- Mn3CoSi in P213: DFT-PBEsol C44 128.7 GPa, maximum atom-resolved spin moment 1.096 μ_B, Poisson's ratio from the Hill-averaged bulk and shear moduli 0.288, vL (polycrystal) 7.316 km/s, polycrystalline shear wave velocity 3.991 km/s, elastic Debye temperature θD 602.5 K
- LiLaAg2P2 in P-3m1: PET-OMAD-S (machine-learned potential) C44 21.60 GPa, Poisson's ratio from the Hill-averaged bulk and shear moduli 0.361, vL (polycrystal) 4.107 km/s, polycrystalline shear wave velocity 1.916 km/s, elastic Debye temperature θD 244.7 K